Computed values

We ran PBE0-D3(BJ)//ωB97X-D3(BJ) on the gas-phase ion-pair formation e⁻ + Si(NMe2)2(OH) → Si(NMe2)2⁺ + OH⁻ + e⁻ (remark: not checked against measurements) and found that its thermochemical threshold E_th(0 K) is 9.24 eV.

We ran r2SCAN ΔSCF on r2SCAN+rVV10 geometries on a C atom (in C2H4O; bonded to 3 H and C) of reacted MeCHO (inserted into a surface Si-O bond) on dehydrated amorphous SiO2 with strained, exposed Si sites and 1.4 free OH/nm² (coverage 0.69 per nm²) (remark: its lab check passed, but had no case like this; one small patch, and a learned potential made the glass; the surface is metastable, as it has a lower form; other products may be lower) and found that its carbon 1s ionisation energy referred to the adsorbate-free surface's vacuum level after calibration against a single measured line is 290.42 eV.

We ran scalar-relativistic CCSD(T) on an isolated pair of neutral B and Cd atoms (lowest electronic state found, relative to the separate atoms) (remark: not checked against measurements) and found that its interatomic potential at 0.9 Å is 65.62 eV, its interatomic potential at 1 Å is 41.99 eV, its interatomic potential at 1.1 Å is 27.57 eV, its interatomic potential at 1.2 Å is 18.42 eV, its interatomic potential at 1.3 Å is 12.41 eV and its interatomic potential at 1.4 Å is 8.372 eV.

We ran RPBE ΔSCF on r2SCAN+rVV10 geometries on a surface Co atom (bonded to 7 Si, and to Mo of the adsorbate; 0.5 Å below the adsorbate-free surface's top heavy atom) beside intact adsorbed MoO2Cl2 on clean Si-Co-Si trilayer-terminated CoSi2(111) (coverage 0.91 per nm²) (remark: its lab check passed, but had no case like this; partly dissociated, with a bond stretched by over 18%; its calibration, in a metal, may not carry over) and found that its Co 2p3/2 XPS peak position on a Fermi-referenced binding-energy scale calibrated with one measured line is 778.49 eV.

When the first intermediate in the aqueous cleavage of the Ti-N bond of Ti(OOH)(OH)2-NHTi(OH)3 (a cluster model of titanium nitride in peroxide) by H3PO4 (3 further explicit waters, etchant at 1 mol/L, a path on which the metal first binds the new group; at this point: with the bond whole and a new group other than water on the metal) is calculated with ωB97M-V/SMD//B3LYP-D4, the Wiberg bond index of the Ti–N bond to the leaving group is 0.42, the IAO charge on the central Ti atom is 1.38 e and the intrinsic atomic orbital (IAO) charge of the departing nitrogen is -0.93 e.

We ran transition-state theory with Eckart tunneling on r2SCAN-D4//ωB97X-D3(BJ) on the gas-phase oxygen transfer Rh(acac)(CO) + N2O → RhO(acac)(CO) + N2 (acac: acetylacetonate) (remark: the same calculation in ωB97M-V missed its lab check on rates; spin-contaminated; needs a change of spin, so may be far slower) and found that its log10 of the high-pressure rate constant k_∞ (cm³ molecule⁻¹ s⁻¹) on the singlet potential energy surface at T = 100 °C is -15.7, its log10 of the high-pressure rate constant k_∞ (cm³ molecule⁻¹ s⁻¹) on the singlet potential energy surface at T = 200 °C is -15.2, its log10 of the high-pressure rate constant k_∞ (cm³ molecule⁻¹ s⁻¹) on the singlet potential energy surface at T = 300 °C is -14.9 and its log10 of the high-pressure rate constant k_∞ (cm³ molecule⁻¹ s⁻¹) on the singlet potential energy surface at T = 400 °C is -14.6.

When the Ga-Zn pair (Ga_Zn–Zn_Ga) in InGaZnO4 (indium gallium zinc oxide) (P2/m, no. 10) (Ga and Zn ordered in rows, charge 0, atom: Zn with 5 O at 1.97 to 2.44 Å, part of the defect) is calculated with r2SCAN ΔSCF (remark: such values missed their lab check, which had only other elements), the ΔBE(Zn 2p) vs. defect-free bulk is -0.04 eV, the initial-state Zn 2p binding-energy shift with respect to the pristine crystal is -0.03 eV and the final-state term of the Zn 2p CLS (referenced to the defect-free bulk) is -0.01 eV.

When one H2 molecule in vitreous ZrO2 (at one cell's bottleneck, in a ring of 4 Zr and 4 O atoms, centred 0.8 Å from the nearest atom of the undisturbed glass, closest contact H to O 1.92 Å, at the transition state) is calculated with r2SCAN+rVV10 (remark: a learned potential made the glass; bonds of the glass change; for the intact gas, which may also react with the glass), the harmonic vibrational frequency of the guest's highest mode with the glass atoms frozen is 3910 cm⁻¹, the guest harm. vib. freq. (2nd highest, glass fixed) is 1030 cm⁻¹, the 3rd highest harmonic vibrational wavenumber of the guest in the rigid glass is 950 cm⁻¹, the rigid-host harmonic frequency ω of guest mode 4 (in descending order of frequency) is 780 cm⁻¹ and the rigid-host harmonic frequency ω of guest mode 5 (in descending order of frequency) is 670 cm⁻¹.

When a single N atom adsorbed on a suspended 2H-WS2 monolayer is calculated with HSE06 hybrid DFT (remark: the same atoms are lower as another defect; such values missed their lab check), the charge-state transition level (+1/0) referenced to the VBM is 0.34 eV, the charge-state transition level (+1/0) under the CBM is 2.03 eV, the CTL (+1/0) w.r.t. vacuum is -5.78 eV, the charge-state transition level (0/-1) referenced to the VBM is 1.62 eV, the charge-state transition level (0/-1) under the CBM is 0.74 eV and the CTL (0/-1) w.r.t. vacuum is -4.49 eV.

We ran RPBE//rev-vdW-DF2 on decomposition of adsorbed HCOOH to adsorbed HCO and adsorbed OH on Rh(111) with 6.0 preadsorbed Cl atoms per nm² (1.01 nm² cell) (remark: the barrier may be too high, as the path starts above the reactants' lowest state) and found that its reverse activation barrier from the separately adsorbed products is 0.60 eV, its apparent activation energy relative to the gas-phase reactant is 1.53 eV and its difference in gas-referenced transition-state energy between the covered and clean surfaces (covered − clean) is 0.82 eV.

We ran HISS on an Ir interstitial defect (Ir_i) in diamond cubic elemental silicon (net spin 1 μB at charge 0 and 0 μB at charge -1) (remark: this method missed its lab check) and found that its charge-state transition level (0/-1) referenced to the VBM is 0.91 eV and its charge-state transition level (0/-1) under the CBM is 0.51 eV.

We ran LAK on r2SCAN geometries on an O atom (bonded to 3 In and 1 Ga; 3.75 Å from the defect) at an O vacancy holding one H (charge +1; as H on metal; the missing O was bonded to 3 In and 1 Zn; nearest metals In at 2.0 Å, In at 2.2 Å, Zn at 2.3 Å, In at 2.4 Å and Zn at 3.2 Å) in a-In–Ga–Zn–O with cation ratio In:Ga:Zn = 4:1:1 (remark: such values missed their lab check; a learned potential made the glass) and found that its nuclear quadrupole coupling constant C_Q of ¹⁷O is 2.03 MHz.

We ran rev-vdW-DF2 on the reaction AlH(MeCp)* → Al(MeCp)* + H* on Al/Sc-terminated Al3Sc(111) (remark: this method puts whole depositions too far uphill) and found that its ΔE_r (each adsorbed species calculated separately) is -0.12 eV.

We ran RPBE on rescaled r2SCAN geometries on a neutral Pd monovacancy (V_Pd) in Pd2Si (dipalladium silicide) (P-62m, no. 189) (the lowest of the inequivalent Pd sites, removed Pd referred to the pure element) (remark: not checked against measurements) and found that its formation energy E_f is 1.45 eV.

We ran r2SCAN-D4//ωB97X-D3(BJ) on e + H2O2 → H + HO2+ + 2e (dissociative ionization, gas phase) (parent molecule: hydrogen peroxide) and found that its thermochemical threshold E_th(0 K) is 14.49 eV.

We ran harmonic transition-state theory on rev-vdW-DF2 on CH2C* dissociation to CH2* + C* on MnP-type RhSi(011) (Si termination, b < a < c setting) (remark: this method missed its lab check on barriers) and found that its log10 of the forward rate coefficient in s⁻¹ at 200 °C is -8.3, its log10 of the forward rate coefficient in s⁻¹ at 300 °C is -4.5, its log10 of the forward rate coefficient in s⁻¹ at 400 °C is -1.8 and its common logarithm of the rate constant of the back reaction in s⁻¹ per site, at 300 °C and unit coverages is 3.9.